Simulation summary

formula, system, method, remark, d_min(F_ads-Zr_surf) [Å], "min. d(H···O), H-bond with the adsorbed molecule's F-H as the donor [Å]", largest change in F-H bond length on adsorption [Å]
"HF adsorbed on hydroxylated monoclinic ZrO2(-111), with 4.5 bridging OH per nm²", "coverage 0.75 per nm², intact", r²SCAN+rVV10, "at best metastable, as a reacted form is lower in r2SCAN+rVV10", 2.26, 1.28, 0.163